Simulation summary

Calculations on a surface O atom (bonded to 2 Hf, and to Nb of the adsorbate; 0.2 Å above the adsorbate-free surface's top heavy atom) beside reacted NbCl5 (split into Cl4Nb (on Hf and O) and Cl (on Hf)) on bare m-HfO2(-111) surface (at a coverage of 0.76/nm²) with r²SCAN on r²SCAN+rVV10 geometries (remark: other products may be lower) yield a Bader charge of O (ground state) of -1.09 e and a Bader charge of O (with the core hole, counting its charge) of -0.72 e.